tetragonal Ti3FeCoZn (space group I4/mmm, #139) by MS-PBEl (remark: doubtful: it includes the strain energy of another functional's geometry) → mixing energy relative to Ti3Fe2Zn and Ti3Co2Zn in the P4/mmm structure -49.02 meV per atom